Calculated properties

Mg5S4Se [I4/mmm], (100) surface, 7.4 Å film by HSE => electron affinity (EA) 3.13 eV
AgCuS (silver copper sulfide) [No. 62], (100) slab, 4.0 Å film by HSE => electron affinity (EA) 3.37 eV